Computed values

We ran r2SCAN+rVV10 on a substitutional Cl impurity at the Se site (site 1 of 3) in GePdSe3 (C2/m) (substituted fraction x = 1/18) and found that its cell parameter a is 14.71 Å, its cell length b is 3.650 Å, its c-axis lattice parameter is 9.451 Å, its avg. dopant–NN distance (2 neighbors) is 2.413 Å and its volume change per atom is -0.111 %.